Simulation summary

compound; space group; case; measured; method; remark; result
Pb3NiP4; I-42m, No. 121; at 4 GPa; -; WC; -; density of states within about 0.2 eV of the Fermi level 0.207 states/eV per atom
AlGa2P3; Cmc21, No. 36; Cmc21 order with 44% unlike pairs; -; GGA-PBEsol; -; "lattice constant a 3.843 Å; lattice constant b 19.95 Å; lattice constant c 6.326 Å; density 3.552 g/cm³; mean distance to the nearest neighbour 2.354 Å"
In6TeSSe4; -; sheet; -; PBE+D3(BJ); doubtful; electron affinity 4.1 eV
Al2CuAg; P4mm, No. 99; -; -; LDA; -; density of states within about 0.2 eV of the Fermi level 0.371 states/eV per atom
Al2Ga4As5Sb; Pm, No. 6; -; -; GW (G0W0 from PBEsol); -; calculated band gap 0.9 eV
super-tetragonal BFO; -; +0.8% biaxial strain in the (001) plane; BiFeO3 (perovskite): saturation moment per atom 0.01 μB (in a saturating field, 5 K, weak ferromagnetism of canted antiferromagnet, epitaxial film, SQUID magnetometry); vdW-DF; -; net moment 0.0 μB per atom
CdSiCS; P3m1, No. 156; -; -; GGA-PBEsol; -; mean electron mass 0.31 electron masses
NbMoRuCo; Pmmm; -1% biaxial strain in the (100) plane; -; r²SCAN; -; "density of states within about 0.2 eV of the Fermi level 1.031 states/eV per atom; mean Fermi velocity 4.697 10⁵ m/s"
Zr2Sb2TeSe; P21/m, No. 11; at 3 GPa; -; r²SCAN; -; volume 23 Å³ per atom
VNbO4; Cmmm; -; -; GGA-PBE; -; net moment 0.3 μB per atom
MoNiP2; P63/mmc, No. 194; +2.4% uniaxial strain along [0001], other dimensions held; -; GGA-PBE; -; calculated band gap 0.0 eV
AlBNAs; P-6m2, No. 187; -; -; LDA; -; volume 16 Å³ per atom